Computed values

1. m-ZrO₂(1̄11) hydroxylated with 4.5 bridging OH nm⁻², reaction Zr(NMe2)4 → Zr(NMe2)3* + NMe2* (with further changes of bonds; Zr(NMe2)4 = tetrakis(dimethylamido)zirconium), cell footprint 1.33 nm²: rev-vdW-DF2//r2SCAN+rVV10 (remark: r2SCAN+rVV10 missed its lab check on barriers; a lower path may exist) transition-state energy (relative to the separated reactants) -1.05 eV
2. p-OSG (SiCOH) with 2 CH3 per 3 Si (cell composition Si₂₇C₁₈O₄₅H₅₄), reaction Si-CH3 + HCl → Si-Cl + CH4 of one molecule with one Si-CH3 bond, attack at the Si of one SiO3C1 unit, 1.84 Å bond taken as typical, leaving C attached to 3 H and 1 Si at 111°, 111° and 112° to this bond: rev-vdW-DF2 on r2SCAN+rVV10 geometries (remark: barely checked against measurements; the glass is a bond-switching model; probably about 0.2 eV too low, to judge by coupled cluster on molecules) transition-state energy (relative to the free gas and the empty glass) 1.66 eV, activation barrier (from the molecule's lowest state beside the bond) 1.97 eV
3. bare TiN(100), reaction [C6H6N]* + MoCl5 → Cl* + [C6H6N]MoCl4 at a full inhibitor layer of aniline (bound by aniline → C6H6N* + ½ H2; 4.5 per nm²), 1.78 nm² cell: optB88-vdW//r2SCAN+rVV10 (remark: not checked against measurements; other bonds change too; the top may be a constrained point on the way into the layer) transition-state energy (relative to the separated reactants) 0.72 eV
4. amorphous HfO₂ surface with an OH density of 6.7 nm⁻², reaction [C2H3O2]* + Hf(OtBu)4 → OtBu* + [C2H3O2]Hf(OtBu)3* (Hf(OtBu)4 = tetrakis(tert-butoxo)hafnium) at a full inhibitor layer of acetic acid (bound by AcOH + OH* → C2H3O2* + H2O; 6.7 per nm²), cell footprint 1.19 nm²: r2SCAN+rVV10 (remark: not checked against measurements; from a constrained structure, not a true saddle; one patch of a glass that a learned potential made; other bonds change too) transition-state energy (relative to the separated reactants) 0.82 eV
5. clean W(110) surface, reaction RuCp2 → Ru(C5H5)* + C5H5* (RuCp2 = bis(cyclopentadienyl)ruthenium), cell footprint 1.13 nm²: rev-vdW-DF2//r2SCAN+rVV10 (remark: r2SCAN+rVV10 missed its lab check on barriers; a higher saddle may lie on the way; crowded by its periodic images) transition-state energy (relative to the separated reactants) -3.12 eV, largest barrier from a minimum on the path itself 0.54 eV
6. clean Ru(0001) surface, reaction Hf(NEtMe)4 → Hf(NEtMe)3* + NEtMe* (Hf(NEtMe)4 = tetrakis(ethylmethylamido)hafnium) at a full inhibitor layer of 3-hexyne (bound by hexyne → C6H9* + ½ H2; 3.2 per nm²), less one molecule per cell,, cell footprint 1.57 nm²: rev-vdW-DF2//r2SCAN+rVV10 (remark: not checked against measurements; a structure isn't fully relaxed; from a constrained structure, not a true saddle) transition-state energy (relative to the separated reactants) 1.94 eV, activation barrier (from the adsorbed state) 2.56 eV, shift of the transition-state energy by the inhibitor (inhibited less uninhibited surface, each at its best site) 4.26 eV
7. a-Al₂O₃ surface terminated by OH (7.2 nm⁻²), with Ru(PhEt)(Et-chd) anchored through Ru to the O of a surface O-H group whose H has moved to the Et-chd ligand, reaction Ru(PhEt)(Et-chd·H)* + H2 → RuH(PhEt)(Et-chd·H)* + H* (with that H on an atom that held the fragment), cell footprint 1.11 nm²: ωB97M-V//r2SCAN+rVV10 (remark: not checked against measurements; a lower path may exist; one patch of a glass that a learned potential made; the reference surface relaxed to a lower form; the slab has a lower form; the surface rearranged as it relaxed) transition-state energy (relative to the separated reactants) 0.72 eV
8. amorphous SiO2 with 4.1 OH per nm², reaction Ru(tmm)(CO)3 → Ru(tmm)(CO)2* + CO (Ru(tmm)(CO)3 = tricarbonyl(trimethylenemethane)ruthenium) at a full inhibitor layer of butyltrihydroxysilane (bound by Si(nBu)(OH)3 + H* → SiC4H11O2* + H2O; 2.8 per nm²), less one molecule per cell,, 1.45 nm² cell: rev-vdW-DF2//r2SCAN+rVV10 (remark: not checked against measurements; one patch of a glass that a learned potential made; the slab has a lower form) transition-state energy (relative to the separated reactants) 1.28 eV, activation barrier (from the adsorbed state) 1.83 eV, shift of the transition-state energy by the inhibitor (inhibited less uninhibited surface, each at its best site) 0.19 eV, reaction energy (from the separated reactants to the adsorbed products) 1.20 eV, reaction energy (from the separated reactants to the separated products) 1.34 eV
9. a-SiOₓ (x = 1.5, Si₄₄O₆₆ model), reaction Si-O + H2O → Si-OH + H-O of one molecule with one Si-O bond, one typical bond, r = 1.63 Å, θ(Si–O–Si) = 156°, nearest neighbors of attacked Si: 4 O, of leaving O: 2 Si: PBE0-D3(BJ) on r2SCAN+rVV10 geometries (remark: barely checked against measurements; the glass is a bond-switching model; probably about 0.2 eV too low, to judge by coupled cluster on molecules) transition-state energy (relative to the free gas and the empty glass) 1.40 eV, activation barrier (from the molecule's lowest state beside the bond) 1.77 eV
10. organosilicate glass (SiCOH) with one methyl group to three Si (modelled as Si30C10O55H30), reaction Si-CH3 + H2 → Si-H + CH4 of one molecule with one Si-CH3 bond, at one 1.83 Å bond picked for a low transition state, with the attacked Si bonded to 3 O and 1 C, and the leaving C to 3 H and 1 Si at angles of 107°, 112° and 113° to the bond: r2SCAN on r2SCAN+rVV10 geometries (remark: barely checked against measurements; the glass is a bond-switching model; other bonds change too; probably about 0.2 eV too low, to judge by coupled cluster on molecules) transition-state energy (relative to the free gas and the empty glass) 2.91 eV, activation barrier (from the molecule's lowest state beside the bond) 2.93 eV
11. amorphous TiO₂ surface with an OH density of 4.1 nm⁻², reaction O-H* + Ru(EtCp)2 → O-Ru(EtCp)* + EtCpH (Ru(EtCp)2 = bis(ethylcyclopentadienyl)ruthenium) at a full inhibitor layer of 3-hexyne (bound by hexyne + H* → C6H11*; 2.7 per nm²), less one molecule per cell,, cell footprint 1.46 nm²: r2SCAN+rVV10 (remark: not checked against measurements; an unconfirmed saddle; one patch of a glass that a learned potential made) transition-state energy (relative to the separated reactants) 1.13 eV, activation barrier (from the adsorbed state) 2.21 eV, shift of the transition-state energy by the inhibitor (inhibited less uninhibited surface, each at its best site) 0.73 eV
12. amorphous Si3N4 with 4.3 NH2 and 4.3 NH per nm², reaction N-H* + Ru(tmm)(CO)3 → N-Ru(CO)3(tmm·H)* (Ru(tmm)(CO)3 = tricarbonyl(trimethylenemethane)ruthenium) at a full inhibitor layer of methanesulfonic acid (bound by MeSO3H + NH2* → CH3SO3* + NH3; 3.4 per nm²), less one molecule per cell,, 1.16 nm² cell: HSE06-D3(BJ)//r2SCAN+rVV10 (remark: not checked against measurements; its edge-sharing tetrahedra may be unusually reactive; one patch of a glass that a learned potential made; the slab has a lower form) transition-state energy (relative to the separated reactants) 1.31 eV, activation barrier (from the adsorbed state) 2.02 eV, shift of the transition-state energy by the inhibitor (inhibited less uninhibited surface, each at its best site) 0.96 eV, reaction energy (from the separated reactants to the adsorbed products) 0.69 eV
13. Cu2O(100) with 5.6 bridging OH per nm² (a model of copper's native oxide), reaction Hf(NMe2)4 → Hf(NMe2)3* + NMe2* (Hf(NMe2)4 = tetrakis(dimethylamido)hafnium) at a full inhibitor layer of ethanol (bound by EtOH + OH* → C2H5O* + H2O; 5.6 per nm²), less one molecule per cell,, 1.43 nm² cell: optB88-vdW//r2SCAN+rVV10 (remark: not checked against measurements; an unconfirmed saddle) transition-state energy (relative to the separated reactants) 1.31 eV, activation barrier (from the adsorbed state) 2.18 eV
14. amorphous Hf2Si2O5N2, reaction Si-N + H2O → Si-OH + H-N of one molecule with one Si-N bond, at one 1.69 Å bond picked as typical, with the attacked Si bonded to 3 O and 1 N, and the leaving N to 2 Si and 1 Hf at angles of 121° and 139° to the bond: r2SCAN+rVV10 (remark: barely checked against measurements; a learned potential made the glass; probably about 0.2 eV too low, to judge by coupled cluster on molecules; the search is unsure in glasses with a metal; the attacked bond doesn't fully break) transition-state energy (relative to the free gas and the empty glass) 2.01 eV
15. amorphous phase of Zr₂Al₂O₇, reaction Al-O + H2O → Al-OH + H-O of one molecule with one Al-O bond, single typical site, bond length 1.81 Å, target Al coordination: 5 O, leaving O coordination: 1 Al and 2 Zr, angles to the bond at O: 112°, 133°: r2SCAN on r2SCAN+rVV10 geometries (remark: barely checked against measurements; a learned potential made the glass; other bonds change too; probably about 0.2 eV too low, to judge by coupled cluster on molecules; the search is unsure in glasses with a metal; the attacked bond doesn't fully break; a higher saddle may lie on the way) transition-state energy (relative to the free gas and the empty glass) 1.39 eV
16. amorphous SiCN:H dielectric whose H atomic fraction is 39% (represented by Si₃₆N₂₂C₂₈H₅₄), reaction Si-N + HCl → Si-Cl + H-N of one molecule with one Si-N bond, at one 1.77 Å bond picked for a low transition state, with the attacked Si bonded to 1 H, 1 N and 2 C, and the leaving N to 1 H and 2 Si at angles of 114° and 121° to the bond: PBE0-D3(BJ) on r2SCAN+rVV10 geometries (remark: barely checked against measurements; the glass is a bond-switching model; probably about 0.2 eV too low, to judge by coupled cluster on molecules; the highest of 2 saddles; a higher saddle may lie on the way) transition-state energy (relative to the free gas and the empty glass) -0.15 eV, activation barrier (from the molecule's lowest state beside the bond) 0.24 eV
17. bare Cu(111), reaction [C2H2N3]* + HfCl4 → Cl* + [C2H2N3]HfCl3* at a full inhibitor layer of 1,2,4-triazole (bound by triazole → C2H2N3* + ½ H2; 5.4 per nm²), 1.48 nm² cell: r2SCAN+rVV10 (remark: not checked against measurements; the top may be a constrained point on the way into the layer) transition-state energy (relative to the separated reactants) -0.49 eV
18. clean Mo(110) surface, reaction HfCl4 → HfCl3* + Cl* at a full inhibitor layer of 3-hexyne (bound by hexyne → C6H9* + ½ H2; 3.3 per nm²), less one molecule per cell,, cell footprint 1.54 nm²: optB88-vdW//r2SCAN+rVV10 (remark: not checked against measurements; the top may be a constrained point on the way into the layer) transition-state energy (relative to the separated reactants) -0.23 eV, shift of the transition-state energy by the inhibitor (inhibited less uninhibited surface, each at its best site) 2.53 eV
19. disordered RuO₂/Ru(0001) with 3.8 OH nm⁻², a stand-in for ruthenium's native oxide, reaction O-H* + Ru(tmm)(CO)3 → O-Ru(CO)3(tmm·H)* (Ru(tmm)(CO)3 = tricarbonyl(trimethylenemethane)ruthenium) at a full inhibitor layer of (dimethylamino)trimethylsilane (bound by SiMe3(NMe2) + H* → SiC3H9* + C2H7N; 2.5 per nm²), cell footprint 1.57 nm²: r2SCAN+rVV10 (remark: not checked against measurements; a surface atom is drawn up, over an unknown barrier; from a constrained structure, not a true saddle; one patch of a glass that a learned potential made; the true top may be higher) transition-state energy (relative to the separated reactants) 1.91 eV, activation barrier (from the adsorbed state) 2.45 eV, shift of the transition-state energy by the inhibitor (inhibited less uninhibited surface, each at its best site) 1.99 eV
20. amorphous phase of CaMgSi₂O₆, reaction Si-O + H2O → Si-OH + H-O of one molecule with one Si-O bond, single typical site, bond length 1.59 Å, target Si coordination: 4 O, leaving O coordination: 1 Si and 2 Ca, angles to the bond at O: 129°, 130°: r2SCAN on r2SCAN+rVV10 geometries (remark: barely checked against measurements; a learned potential made the glass; other bonds change too; probably about 0.2 eV too low, to judge by coupled cluster on molecules; the search is unsure in glasses with a metal; the highest of 2 saddles; the attacked bond doesn't fully break; a higher saddle may lie on the way) transition-state energy (relative to the free gas and the empty glass) 1.10 eV
21. Si₂₈B₆P₄O₇₅ model of BPSG with three B and two P for every 14 Si, reaction Si-O + H2O → Si-OH + H-O of one molecule with one Si-O bond, one typical bond, r = 1.64 Å, θ(Si–O–Si) = 128°, nearest neighbors of attacked Si: 4 O, of leaving O: 2 Si: PBE0-D3(BJ) on r2SCAN+rVV10 geometries (remark: barely checked against measurements; the glass is a bond-switching model; probably about 0.2 eV too low, to judge by coupled cluster on molecules; a higher saddle may lie on the way) transition-state energy (relative to the free gas and the empty glass) 1.31 eV, activation barrier (from the molecule's lowest state beside the bond) 1.75 eV
22. organosilicate glass (SiCOH) with 25% of its bridges as Si-CH₂-Si (Si₃₂C₁₆O₄₈H₃₂ model), reaction Si-C + NH3 → Si-NH2 + H-C of one molecule with one Si-C bond, attack at the Si of one SiO2C2 unit, 1.87 Å bond taken as typical, leaving C attached to 2 H and 2 Si at 108°, 108° and 120° to this bond: r2SCAN+rVV10 (remark: barely checked against measurements; the glass is a bond-switching model; probably about 0.2 eV too low, to judge by coupled cluster on molecules) transition-state energy (relative to the free gas and the empty glass) 2.33 eV, activation barrier (from the molecule's lowest state beside the bond) 2.60 eV
23. clean Pt(111) surface, reaction Ru(chd)(CO)3 → C9H7O3Ru* + H* (by C-H scission; Ru(chd)(CO)3 = tricarbonyl(1,3-cyclohexadiene)ruthenium), cell footprint 1.07 nm²: optB88-vdW//r2SCAN+rVV10 (remark: r2SCAN+rVV10 missed its lab check on barriers; its electronic state is in doubt) transition-state energy (relative to the separated reactants) -1.81 eV